Computed values

1. amorphous TiO2-Ta2O5-Bi2O3 (molar ratio 71.8:16:12.2): r²SCAN+rVV10 (remark: a learned potential made the glass) harmonic vibrational heat capacity per unit mass at 100 K 0.164 J/(g K), harmonic vibrational heat capacity per unit mass at 150 K 0.245 J/(g K), harmonic vibrational heat capacity per unit mass at 200 K 0.309 J/(g K), harmonic vibrational heat capacity per unit mass at 250 K 0.357 J/(g K), harmonic vibrational heat capacity per unit mass at 300 K 0.392 J/(g K), harmonic vibrational heat capacity per unit mass at 400 K 0.439 J/(g K)
2. amorphous Si0.63Al0.37O0.96N0.57: r²SCAN+rVV10 (remark: a learned potential made the glass) harmonic vibrational heat capacity per unit mass at 100 K 0.209 J/(g K), harmonic vibrational heat capacity per unit mass at 150 K 0.369 J/(g K), harmonic vibrational heat capacity per unit mass at 200 K 0.512 J/(g K), harmonic vibrational heat capacity per unit mass at 250 K 0.633 J/(g K), harmonic vibrational heat capacity per unit mass at 300 K 0.734 J/(g K), harmonic vibrational heat capacity per unit mass at 400 K 0.883 J/(g K)
3. amorphous SiO2-MgO-Al2O3 (molar ratio 56.5:30.5:13): r²SCAN+rVV10 (remark: a learned potential made the glass) harmonic vibrational heat capacity per unit mass at 500 K 1.01 J/(g K), harmonic vibrational heat capacity per unit mass at 600 K 1.07 J/(g K)
4. amorphous Hf0.37La0.31Al0.25Zr0.07O1.21N0.34: r²SCAN+rVV10 (remark: a learned potential made the glass) harmonic vibrational heat capacity per unit mass at 100 K 0.144 J/(g K), harmonic vibrational heat capacity per unit mass at 150 K 0.210 J/(g K), harmonic vibrational heat capacity per unit mass at 200 K 0.262 J/(g K), harmonic vibrational heat capacity per unit mass at 250 K 0.301 J/(g K), harmonic vibrational heat capacity per unit mass at 300 K 0.330 J/(g K), harmonic vibrational heat capacity per unit mass at 400 K 0.367 J/(g K)
5. amorphous Se75Sb15Te10: r²SCAN+rVV10 (remark: a learned potential made the glass) harmonic vibrational heat capacity per unit mass at 500 K 0.273 J/(g K), harmonic vibrational heat capacity per unit mass at 600 K 0.274 J/(g K)
6. hafnium aluminum yttrium oxynitride glass (Al/(Hf+Al+Y) = 0.24, Y/(Hf+Al+Y) = 0.2, N/(N+O) = 0.17): r²SCAN+rVV10 (remark: a learned potential made the glass) harmonic vibrational heat capacity per unit mass at 500 K 0.388 J/(g K), harmonic vibrational heat capacity per unit mass at 600 K 0.402 J/(g K)
7. amorphous ZnO-GeO2 (molar ratio 79:21): r²SCAN+rVV10 (remark: a learned potential made the glass) harmonic vibrational heat capacity per unit mass at 500 K 0.576 J/(g K), harmonic vibrational heat capacity per unit mass at 600 K 0.593 J/(g K)
8. amorphous Se72Ge23Ga5: r²SCAN+rVV10 (remark: a learned potential made the glass) harmonic vibrational heat capacity per unit mass at 500 K 0.317 J/(g K), harmonic vibrational heat capacity per unit mass at 600 K 0.319 J/(g K)
9. amorphous HfO2-MgO-TiO2-SiO2 (molar ratio 60:23:12:5): r²SCAN+rVV10 (remark: a learned potential made the glass) harmonic vibrational heat capacity per unit mass at 500 K 0.413 J/(g K), harmonic vibrational heat capacity per unit mass at 600 K 0.428 J/(g K)
10. Co79B16Si5 glass: r2SCAN (remark: a learned potential made the glass) harmonic vibrational heat capacity per unit mass at 100 K 0.230 J/(g K), harmonic vibrational heat capacity per unit mass at 150 K 0.324 J/(g K), harmonic vibrational heat capacity per unit mass at 200 K 0.379 J/(g K), harmonic vibrational heat capacity per unit mass at 250 K 0.414 J/(g K), harmonic vibrational heat capacity per unit mass at 300 K 0.436 J/(g K), harmonic vibrational heat capacity per unit mass at 400 K 0.462 J/(g K)
11. amorphous S35Si33Ge32: r²SCAN+rVV10 (remark: a learned potential made the glass) harmonic vibrational heat capacity per unit mass at 100 K 0.267 J/(g K), harmonic vibrational heat capacity per unit mass at 150 K 0.362 J/(g K), harmonic vibrational heat capacity per unit mass at 200 K 0.424 J/(g K), harmonic vibrational heat capacity per unit mass at 250 K 0.465 J/(g K), harmonic vibrational heat capacity per unit mass at 300 K 0.491 J/(g K), harmonic vibrational heat capacity per unit mass at 400 K 0.522 J/(g K)
12. amorphous Sn55Si28In17 oxide: r²SCAN+rVV10 (remark: a learned potential made the glass) harmonic vibrational heat capacity per unit mass at 100 K 0.173 J/(g K), harmonic vibrational heat capacity per unit mass at 150 K 0.258 J/(g K), harmonic vibrational heat capacity per unit mass at 200 K 0.325 J/(g K), harmonic vibrational heat capacity per unit mass at 250 K 0.378 J/(g K), harmonic vibrational heat capacity per unit mass at 300 K 0.419 J/(g K), harmonic vibrational heat capacity per unit mass at 400 K 0.474 J/(g K)
13. amorphous Ge40S32Se28: r²SCAN+rVV10 (remark: a learned potential made the glass) harmonic vibrational heat capacity per unit mass at 100 K 0.246 J/(g K), harmonic vibrational heat capacity per unit mass at 150 K 0.308 J/(g K), harmonic vibrational heat capacity per unit mass at 200 K 0.342 J/(g K), harmonic vibrational heat capacity per unit mass at 250 K 0.362 J/(g K), harmonic vibrational heat capacity per unit mass at 300 K 0.374 J/(g K), harmonic vibrational heat capacity per unit mass at 400 K 0.387 J/(g K)
14. amorphous Te57S32Si11: r²SCAN+rVV10 (remark: a learned potential made the glass; the alloy has partly unmixed) harmonic vibrational heat capacity per unit mass at 100 K 0.196 J/(g K), harmonic vibrational heat capacity per unit mass at 150 K 0.228 J/(g K), harmonic vibrational heat capacity per unit mass at 200 K 0.247 J/(g K), harmonic vibrational heat capacity per unit mass at 250 K 0.258 J/(g K), harmonic vibrational heat capacity per unit mass at 300 K 0.266 J/(g K), harmonic vibrational heat capacity per unit mass at 400 K 0.275 J/(g K)
15. amorphous Ge31Te30Si22Se17: r²SCAN+rVV10 (remark: a learned potential made the glass) harmonic vibrational heat capacity per unit mass at 100 K 0.198 J/(g K), harmonic vibrational heat capacity per unit mass at 150 K 0.240 J/(g K), harmonic vibrational heat capacity per unit mass at 200 K 0.264 J/(g K), harmonic vibrational heat capacity per unit mass at 250 K 0.278 J/(g K), harmonic vibrational heat capacity per unit mass at 300 K 0.287 J/(g K), harmonic vibrational heat capacity per unit mass at 400 K 0.296 J/(g K)
16. Fe87P13 glass: r2SCAN (remark: a learned potential made the glass) harmonic vibrational heat capacity per unit mass at 500 K 0.459 J/(g K), harmonic vibrational heat capacity per unit mass at 600 K 0.464 J/(g K)
17. amorphous Se55Sb30Si15: r²SCAN+rVV10 (remark: a learned potential made the glass) harmonic vibrational heat capacity per unit mass at 500 K 0.288 J/(g K), harmonic vibrational heat capacity per unit mass at 600 K 0.291 J/(g K)
18. amorphous SiO2-B2O3-Al2O3 (molar ratio 85.1:8:6.9): r²SCAN+rVV10 (remark: a learned potential made the glass) harmonic vibrational heat capacity per unit mass at 500 K 0.999 J/(g K), harmonic vibrational heat capacity per unit mass at 600 K 1.07 J/(g K)
19. amorphous As39Se37Sb24: r²SCAN+rVV10 (remark: a learned potential made the glass) harmonic vibrational heat capacity per unit mass at 500 K 0.280 J/(g K), harmonic vibrational heat capacity per unit mass at 600 K 0.281 J/(g K)
20. amorphous In44Ga28Zn28 oxide: r²SCAN+rVV10 (remark: a learned potential made the glass) harmonic vibrational heat capacity per unit mass at 500 K 0.485 J/(g K), harmonic vibrational heat capacity per unit mass at 600 K 0.499 J/(g K)
21. amorphous Co59Y25B16: r2SCAN (remark: a learned potential made the glass) harmonic vibrational heat capacity per unit mass at 500 K 0.406 J/(g K), harmonic vibrational heat capacity per unit mass at 600 K 0.412 J/(g K)
22. Mn41Co40B19 glass: r2SCAN (remark: a learned potential made the glass) harmonic vibrational heat capacity per unit mass at 500 K 0.490 J/(g K), harmonic vibrational heat capacity per unit mass at 600 K 0.498 J/(g K)
23. amorphous Sn56Zn44 oxide: r²SCAN+rVV10 (remark: a learned potential made the glass) harmonic vibrational heat capacity per unit mass at 500 K 0.478 J/(g K), harmonic vibrational heat capacity per unit mass at 600 K 0.493 J/(g K)
24. amorphous Ta2O5-La2O3 (molar ratio 67:33): r²SCAN+rVV10 (remark: a learned potential made the glass) harmonic vibrational heat capacity per unit mass at 500 K 0.349 J/(g K), harmonic vibrational heat capacity per unit mass at 600 K 0.361 J/(g K)